ScCd2BiO6 (R3) by r2SCAN+D3(BJ)-ATM -> volume per atom 12.9 Å3/atom
KTlS3 (Cmc21, No. 36) by DFT (PBEsol) -> ΔE_f -0.52 eV/atom
Mg2Rh4ZnSi (P4/mmm, No. 123) by HSE06 hybrid DFT (remark: doubtful: it includes the strain energy of another functional's geometry) -> ΔE_f -0.85 eV/atom
TiPdSi (P-62m, No. 189) by r2SCAN+rVV10 -> density of states within about 0.2 eV of the Fermi energy 0.510 states/eV per atom
SrLaAuSTe2 (Cmcm, No. 63), ε_biax = +0.8% in the (001) plane by r2SCAN+rVV10 -> total energy per atom referenced to zero strain 1.090 meV per atom, average of the two in-plane principal stresses (tension taken as positive) 0.746 GPa
Re3Si4 (I4/mmm, No. 139) by r2SCAN meta-GGA -> volume per atom 13.0 Å3/atom
HgHfF6 (R-3, No. 148) by PET-MAD-S 1.6 (machine-learned potential) (remark: doubtful: it relaxed to a cell whose proportions differ from the given one's by over 8%) -> single-crystal elastic constant C44 14.62 GPa, isotropic Poisson ratio (VRH) 0.191, longitudinal acoustic velocity (polycrystalline average) 1.914 km/s, transverse sound velocity v_t of the polycrystalline aggregate 1.182 km/s, Debye temperature Θ_D from the average sound velocity 153.2 K
SrAg2Se2 (P-3m1, No. 164) by r2SCAN meta-GGA -> ΔE_f -1.03 eV/atom
RbKAs2F8 (C2) by r2SCAN meta-GGA -> volume per atom 17.8 Å3/atom
Zr2AgAl (P4/mmm, No. 123) by DFT-LDA -> lowest optical-branch frequency at the BZ center (negative for an imaginary mode) 116.8 cm-1
NbW4Mo (C2/m) by HSE06 hybrid DFT -> bulk elastic modulus 300 GPa
Sc2HfSnC (P4/mmm, No. 123) by PET-OMAD-S (machine-learned potential) -> volume per atom 17.9 Å3/atom
magnesium oxide (Fm-3m, No. 225), shear strain of +3% between the [001] and [110] directions by DFT (PBEsol) -> lowest optical-branch frequency at the BZ center (negative for an imaginary mode) 385.9 cm-1
TiNbRu3Al (Amm2) by DFT (PBEsol) -> ΔE_f -0.64 eV/atom
Al4PAs2Sb (P-4m2) by DFT (PBEsol) (remark: without LO-TO splitting) -> highest phonon wavenumber at q = 0 (without LO–TO splitting) 408 cm-1
Ni4Cu3 (R3, No. 146) by SevenNet-0 (machine-learned potential) -> ΔE_f 0.01 eV/atom
AgCd2AlTe4 (I-42m, No. 121), ε_biax = +3% in the (001) plane by DD-RSH-CAM -> computed E_g 1.84 eV
SnCd4Se2Te3 (Cm, No. 8), in the unit cell of SnGe4Se2Te3 by AM05 -> density of states within about 0.2 eV of the Fermi energy 0.134 states/eV per atom
AlGa5N3P3 (Cm, No. 8) by rVV10 -> density of states within about 0.4 eV of the Fermi energy 0.085 states/eV per atom, maximum phonon frequency at Γ (simulation cell) 654.7 cm-1, ΔH_mix relative to Al2NP (R3m) and Ga2NP (R3m) 13.02 meV per atom
Nb2FeNiSn2 (I-42d, No. 122) by r2SCAN meta-GGA -> volume per atom 17.6 Å3/atom
GaAlTeS (P3m1, No. 156), (0001) biaxial strain, ε_∥ = -2.4%, ε_⊥ = 0 by PET-OMAD-S+D3(BJ) (machine-learned potential) -> total energy per atom referenced to zero strain 10.48 meV per atom, average of the two in-plane principal stresses (tension taken as positive) -3.071 GPa
SnGeO4 (I-4m2), -1.6% biaxial strain in the (001) plane by r2SCAN meta-GGA -> ε_⊥ (normal to the (001) plane) 1.841 %
InAl2BAs4 (P3m1, No. 156) by r2SCAN meta-GGA (remark: without LO-TO splitting) -> highest phonon wavenumber at q = 0 (without LO–TO splitting) 607 cm-1
La3As2Sb (P-3m1, No. 164) by optB88-vdW -> volume per atom 31.7 Å3/atom